Calculated properties

the transition state for diffusion of H into the Mo(100) surface, the most weakly bound atom of an adsorbed layer of 15.1 H atoms/nm² (12 per cell), with the others left on the surface, between its most stable site on the surface and that up to 2.15 Å deep
functional: rev-vdW-DF2
lower transverse-mode frequency of hydrogen in the rigid-lattice approximation: 1680 cm-1
H vib. freq. (fixed host, higher of 2 modes ⊥ to path): 1853 cm-1

saddle-point geometry for H migrating into the ferromagnetic Ni(111) surface, the most weakly bound atom of an adsorbed layer of 10.5 H atoms/nm² (5 per cell), with the others left on the surface, between its most stable site up to 2.15 Å deep and that 2.15 to 4.3 Å deep
functional: rev-vdW-DF2
lower transverse-mode frequency of hydrogen in the rigid-lattice approximation: 1647 cm-1
H vib. freq. (fixed host, higher of 2 modes ⊥ to path): 1681 cm-1